Calculated properties

[rev-vdW-DF2] Zr(cyclo[CCHCHCHCH])Cp adsorbed on Si-terminated ZrSi2(021) (axes c < a < b) (remark: this method missed its lab check): formation energy (against Zr(s), CH4(g) and H2(g)) = 7.35 eV
[r2SCAN+SOC + Boltzmann transport with a constant mean free path] LaAuAl₃ [I4mm], r2SCAN-optimized geometry (remark: the same calculation in r2SCAN missed its lab check): apparent carrier density from the size of the mean Hall coefficient at 295 K = 1.92 ×10²² cm⁻³, Hall mobility at 295 K per nm of mean free path = 1.41 cm²/(V s)